DFT results

## amorphous SiO$_2$ surface with an OH density of 4.1 nm⁻², reaction O-H* + HfCp(OMe)3 → O-Hf(C5H5)(OMe)2* + MeOH (HfCp(OMe)3 = (cyclopentadienyl)trimethoxohafnium), 1.45 nm² cell
r2SCAN+rVV10 results
remark: one patch of a glass that a learned potential made; the slab has a lower form
Bader charge of the reacting H atom at the transition state: 0.65 e
Bader charge of the reacting Hf atom at the transition state: 2.55 e

## amorphous HfO2 with 6.7 OH per nm², reaction OH* + Hhfac → hfac* + H2O (Hhfac = hexafluoroacetylacetone (enol)), 1.19 nm² cell
r2SCAN+rVV10 results
remark: one patch of a glass that a learned potential made
Bader charge of the reacting H atom at the transition state: 0.66 e